{"compound": "Bi2CaIrO8", "space_group": "Cmmm, No. 65", "method": "DFT (r2SCAN)", "mean Bader charge (Ca) [e]": 1.62, "mean Bader charge (Bi) [e]": 2.35, "mean Bader charge (Ir) [e]": 2.18, "mean Bader charge (O) [e]": -1.06}
{"compound": "AgCaF4", "space_group": "I4/mcm, No. 140", "method": "DFT (r2SCAN)", "electron mass (along c) [m_e]": 40}